Calculated properties

MoGeSi (I4mm) by DFT-LDA → frequency of the lowest Γ-point optical mode (negative values denote imaginary frequencies) 198.3 cm-1
Si2P2S (Cmc2_1) by DFT (PBEsol) → frequency of the lowest Γ-point optical mode (negative values denote imaginary frequencies) 90.05 cm-1
Al2NP (R-3m) by SevenNet-0 (machine-learned potential) → frequency of the lowest Γ-point optical mode (negative values denote imaginary frequencies) 108.0 cm-1
MoSiC2 (P6_3mc) by r2SCAN meta-GGA → frequency of the lowest Γ-point optical mode (negative values denote imaginary frequencies) 85.41 cm-1
PtPdSi2 (Pmc21) by DFT (PBE) → frequency of the lowest Γ-point optical mode (negative values denote imaginary frequencies) 46.16 cm-1
CdMgCl4 (C2/m) by MACE-MPA-0+D3(BJ) (machine-learned potential) → frequency of the lowest Γ-point optical mode (negative values denote imaginary frequencies) 69.84 cm-1
PtPb4 (Ccce) by DFT (PBEsol) → frequency of the lowest Γ-point optical mode (negative values denote imaginary frequencies) 28.98 cm-1
InNbScC (P6_3mc) by SevenNet-0 (machine-learned potential) → frequency of the lowest Γ-point optical mode (negative values denote imaginary frequencies) 40.46 cm-1
ZnHg3Cd2Te6 (Cm) by MACE-MPA-0 (machine-learned potential) → frequency of the lowest Γ-point optical mode (negative values denote imaginary frequencies) 24.70 cm-1
SnPdAg2 (P2_1/m) by SevenNet-l3i5 (machine-learned potential) → frequency of the lowest Γ-point optical mode (negative values denote imaginary frequencies) 45.52 cm-1
FeCo2Pt (Pmmm) by EAM (force field) → frequency of the lowest Γ-point optical mode (negative values denote imaginary frequencies) 74.97 cm-1
NbVO4 (P-42_1m) by CHGNet 0.3.0 (machine-learned potential) → frequency of the lowest Γ-point optical mode (negative values denote imaginary frequencies) -29.50 cm-1